Crystal; Space group; System; Functional; Remark; Result
Si atom inserted into amorphous Ru46W28N26; -; largest-void insertion with ionic relaxation, mean of the per-site values; r²SCAN; a learned potential made the glass; "Bader charge of Si at its equilibrium site 1.03 e; Si Bader volume at the local minimum 10.5 Å^3; Si magnetic moment at the energy minimum 0 μ_B; shortest interatomic distance from Si after relaxation 2.06 Å"
bare Si(111) reconstructed 2×2 with adatoms and rest atoms; -; "surface Si atom (bonded to 3 Si, and to C of the adsorbate; 0.2 Å above the adsorbate-free surface's top heavy atom) beside reacted GaMe3 (split into C2H6Ga (on Si) and CH3 (on Si)), coverage = 0.65/nm2"; r2SCAN on r2SCAN+rVV10 geometries; "the real surface's full reconstruction is left out; other products may be lower"; "ground-state Bader charge of Si 0.78 e; Si Bader charge (core-hole state, incl. hole charge) -0.34 e"
clean β-Si3N4(0001) slab; -; "surface Si atom (bonded to 3 N, and to N of the adsorbate; 0.4 Å below the adsorbate-free surface's top heavy atom) beside intact adsorbed NF3, coverage = 0.67/nm2"; r2SCAN on r2SCAN+rVV10 geometries; "the surface is metastable, as it has a lower form; at best metastable, as a reacted form is lower"; "ground-state Bader charge of Si 2.98 e; Si Bader charge (core-hole state, incl. hole charge) 2.81 e"
hydroxylated wurtzite ZnO(10-10), with 3.0 terminal OH, 3.0 bridging OH and 3.0 H2O per nm²; -; "Si atom (in Cl5Si2; bonded to 3 Cl and Si) of the adsorbed product of the step O-H* + Si2Cl6 → O-Si(SiCl3)Cl2* + HCl (SiCl3 = trichlorosilyl), coverage 0.75 per nm²"; r2SCAN on r2SCAN+rVV10 geometries; the product may have lower forms; "ground-state Bader charge of Si 1.99 e; Si Bader charge (core-hole state, incl. hole charge) 1.34 e; screening electrons gained by the adsorbate with the core hole (Bader count, which overstates charge transfer) 0.12"
Si atom inserted into amorphous NbN; -; largest-void insertion with ionic relaxation, mean of the per-site values; r²SCAN; a learned potential made the glass; "Si Bader charge in the transition state for the lowest-barrier migration hop 0.85 e; Bader volume of Si at the transition state of the easiest hop 13.2 Å^3; m_Si at the transition state (TS) of the lowest-barrier hop 0 μ_B; nearest-neighbour distance of Si at the saddle point of the lowest-barrier hop 1.85 Å"
orthorhombic Si2N2O (disilicon dinitride oxide); Cmc21, orthorhombic; carbon incorporated on the nitrogen sublattice neighboring the nitrogen vacancy, q = +2; r²SCAN; -; "Bader charge of one Si atom 1.4 Å from the defect center 2.82 e; q_Bader(Si) for one atom 2.4 Å from the defect center (lower of 2 distinct values at this distance) 2.98 e; q_Bader(Si) for one atom 2.4 Å from the defect center (higher of 2 distinct values at this distance) 3.08 e; Bader charge of one O atom 2.5 Å from the defect center -1.63 e; mean Bader charge on 2 N atoms at 2.6 Å from the defect centre -2.30 e; Bader charge of one Si atom 2.8 Å from the defect center 3.07 e"
clean C54-TiSi2(001); -; "Si atom (in Br2Si; bonded to 2 Br, and to 2 Si and 2 Ti of the surface) of reacted SiBr4 (split into Br2Si (on Si and Ti) and 2 × Br (on Ti)), coverage = 0.64/nm2"; r2SCAN on r2SCAN+rVV10 geometries; "the thin slab distorts; the surface is metastable, as it has a lower form; other products may be lower"; "ground-state Bader charge of Si 0.34 e; Si Bader charge (core-hole state, incl. hole charge) -0.80 e; screening electrons gained by the adsorbate with the core hole (Bader count, which overstates charge transfer) 1.67"
clean W(110); -; Si atom (bonded to 4 Cl) of intact adsorbed SiCl4, coverage = 0.88/nm2; r2SCAN on r2SCAN+rVV10 geometries; at best metastable, as a reacted form is lower; "ground-state Bader charge of Si 2.85 e; Si Bader charge (core-hole state, incl. hole charge) 1.83 e; screening electrons gained by the adsorbate with the core hole (Bader count, which overstates charge transfer) 1.01"